DFT results

DFT (LDA) gives orthorhombic Cs2Te3 (#36) (remark: doubtful: it includes the strain energy of another functional's geometry) an enthalpy of formation of -0.78 eV atom⁻¹.

DFT-PBE gives ZnSn2GeO4 (Cm) an enthalpy of formation of -1.20 eV atom⁻¹.

DFT-PBE predicts that rhombohedral Au5CoY3 (#148) has an enthalpy of formation of -0.65 eV atom⁻¹.

MACE-MPA-0 (machine-learned potential) predicts that tetragonal Ti2BaCaO6 (#123) has an enthalpy of formation of -3.23 eV atom⁻¹.